Simulation summary

1. LaMg2NbN4 (Pmn21, No. 31): r²SCAN modulus of elasticity in shear 43 GPa, Young modulus 114 GPa